La2PBr2 (P-3m1) by r2SCAN with the coupling to phonons → linear specific heat coefficient at the r2SCAN level 5.03 mJ/(mol K²)
Th2Ag (I4/mcm) by r2SCAN with the coupling to phonons → linear specific heat coefficient at the r2SCAN level 17.08 mJ/(mol K²)
Ac4Bi3Po (Pm-3m) by r2SCAN with the coupling to phonons → linear specific heat coefficient at the r2SCAN level 6.34 mJ/(mol K²)
Li4RhH4 (I4/m) by r2SCAN with the coupling to phonons → linear specific heat coefficient at the r2SCAN level 3.52 mJ/(mol K²)
Rb2Au3Te3 (P-62m) by r2SCAN with the coupling to phonons → linear specific heat coefficient at the r2SCAN level 4.24 mJ/(mol K²)
LiPdH (I41md) by r2SCAN with the coupling to phonons → linear specific heat coefficient at the r2SCAN level 2.50 mJ/(mol K²)
SrSn3As4 (R-3m) by r2SCAN with the coupling to phonons → linear specific heat coefficient at the r2SCAN level 4.91 mJ/(mol K²)
BaRhH8 (Fm-3m) by r2SCAN with the coupling to phonons → linear specific heat coefficient at the r2SCAN level 5.00 mJ/(mol K²)
Cs2AgHgBr6 (I4/mmm) by r2SCAN with the coupling to phonons → linear specific heat coefficient at the r2SCAN level 17.02 mJ/(mol K²)
CaC6 (R-3m) by r2SCAN with the coupling to phonons → linear specific heat coefficient at the r2SCAN level 6.09 mJ/(mol K²)
LaTh2 (P-3m1) by r2SCAN with the coupling to phonons → linear specific heat coefficient at the r2SCAN level 23.23 mJ/(mol K²)
SrAl4 (I4/mmm) by r2SCAN with the coupling to phonons → linear specific heat coefficient at the r2SCAN level 3.79 mJ/(mol K²)
Ba4NiPtAu2 (Pmm2) by r2SCAN with the coupling to phonons → linear specific heat coefficient at the r2SCAN level 16.49 mJ/(mol K²)
Zr5Pb3S (P63/mcm) by r2SCAN with the coupling to phonons → linear specific heat coefficient at the r2SCAN level 10.95 mJ/(mol K²)
ZrTaTc2 (Fm-3m) by r2SCAN with the coupling to phonons → linear specific heat coefficient at the r2SCAN level 13.87 mJ/(mol K²)
LiMgPdSi (F-43m) by r2SCAN with the coupling to phonons → linear specific heat coefficient at the r2SCAN level 3.70 mJ/(mol K²)